crystal & space group & case & theory & result \\
\hline
tetragonal SnGa$_{8}$ & I4/mmm, #139 & (110)-oriented surface, film thickness 12.3 Å & r2SCAN meta-GGA & surface energy 0.5 J/m² \\
tetragonal BiSrBaF$_{2}$ & I4mm, #107 & - & DFT (PBEsol) & lowest optical phonon at the zone centre (negative if imaginary) 65.73 cm⁻¹ \\